RuRhAl$_2$ [Fm$\bar{3}$m], (110) surface plane, 4.2 Å slab; HSEsol; calculated band gap 0.00 eV
fluorite PuO$_2$, F dopant on an O site (FO), site fraction 1/16; PBEsol; cell parameter a 5.341 Å; average distance from the dopant site to its 4 nearest neighbors 2.378 Å; atomic volume change ΔΩ/Ω$_0$ 1.492 %
Ba$_3$Ca [P4/mmm], (110) surface plane, 13.5 Å slab; HSE06 (remark: doubtful: it includes the strain energy of another functional's geometry); γ$_{surf}$ 0.33 J m⁻²
VPt$_4$ [I4/m], (110) surface plane, 13.0 Å slab; r²SCAN+SOC (remark: doubtful: it includes the strain energy of another functional's geometry); γ$_{surf}$ 2.36 J m⁻²
Nb$_2$PdS$_6$ [C2/m]; r²SCAN+D3(BJ); K$_0$ 48 GPa
Lu3NiGa2Ge3 [P-62m]; PBEsol; E$_f$ -0.60 eV atom⁻¹
LaPdHg [P31m]; r2SCAN; cell parameter a 7.822 Å; c 4.039 Å
FrZnBi [P$\bar{6}$m2], (11$\bar{2}$0) surface plane, 9.4 Å slab; HSE06; ionisation energy 3.64 eV